Sc5BN6 (#155) / r2SCAN / hole mass (harmonic mean over directions): 0.705 m_e
CoAuAg2 (#25), ISPIN = 1 / LDA (remark: doubtful) / density of states within about 0.4 eV of the Fermi level: 1.198 states/eV per atom
A15 V3Sb (Pm-3n) / PBEsol (remark: doubtful) / density of states within about 0.2 eV of the Fermi level: 0.609 states/eV per atom
Y2HfZrO7 (#8) / PW91 / mean electron mass: 0.50 electron masses
Mn5Pd10In4Sb (#166) / PBE / largest spin moment on one atom: 3.950 μB
MnZn3Cr8O16 (C222) / r2SCAN / largest spin moment on one atom: 4.450 μB
CrZrN2 (P4/mmm) / LDA (VWN) / calculated band gap: 0.00 eV
ordered InP0.25As0.75 (#25) / PBEsol / bulk modulus: 58 GPa